Simulation summary

Q: What does PET-OMat-S (machine-learned potential) give for a 2D sheet of In5GaSe3Te2S (remark: doubtful: the cell and its end members may not have kept one structure)?
A: The enthalpy of mixing from the two-dimensional end members In6Se3Te2S and Ga6Se3Te2S of the same structure type is 1.476 meV per atom.

Q: What does GGA-PBEsol give for a 2D sheet of MgSn2Ge3O6 (remark: doubtful)?
A: The ionization potential is 5.35 eV.

Task: estimate the GGA-PBE result for δ-AuSn (11-20) (8.6-Å-thick slab).
Answer: work function φ 4.38 eV

Task: estimate the GGA-PBE result for alpha-cristobalite-like CO2 (001) in P41212, No. 92 (8.5-Å-thick slab).
Answer: electron affinity χ 3.53 eV